compound, symmetry, case, theory, remark, result
monoclinic IrSrBa, "P21/m, No. 11", -, vdW-DF-cx, -, volume 38.7 Å³/atom
monoclinic ZnCu3Ni12V4, "P21/m, No. 11", -, DFT (r2SCAN), -, formation enthalpy -0.17 eV atom⁻¹
orthorhombic Ir2Mn, "Cmcm, No. 63", -, DFT (r2SCAN), -, magnetic moment per atom 0.00 Bohr magnetons per atom
tetragonal CuNb4Ge3, "I4/mcm, No. 140", face: (0 0 1), "r2SCAN, with faces that a learned potential relaxed and DFT didn't", -, 5 nm particle formation energy from slabs optimized with a machine learning potential rather than DFT -0.158 eV atom⁻¹
orthorhombic Zr3Si2AsS3, "Pmmn, No. 59", -, DFT (r2SCAN), -, volume 17.4 Å³/atom
beta′-Mo3Eu2O12, -, -, r2SCAN+U, the magnetic order is undecided, magnetic moment per atom 0.71 Bohr magnetons per atom
(001) Cu2Sb-type Mn2Sb surface, -, slab: large, DFT (r2SCAN), -, r²SCAN ΔE_ads(H) 0.20 eV; r²SCAN ΔE_ads(Cl) -1.50 eV; E_ads(H) − E_ads(Cl) (r2SCAN) 1.70 eV
orthorhombic PtAc2N3, "Immm, No. 71", -, r2SCAN+rVV10, -, volume 16.8 Å³/atom
orthorhombic ordered Mg0.75Zn0.25O, "Cmmm, No. 65", -, hybrid DFT (HSE06), -, calculated band gap Eg 5.29 eV
orthorhombic GaMo3Si5, "Pnma, No. 62", -, DFT (r2SCAN), -, formation enthalpy -0.37 eV atom⁻¹
rhombohedral Al30MgO45, "R3, No. 146", -, DFT (r2SCAN), -, formation enthalpy -3.24 eV atom⁻¹
Li16Zn8Al16Se39, P1, (010) surface, r2SCAN+rVV10, -, surface energy σ 0.64 J/m2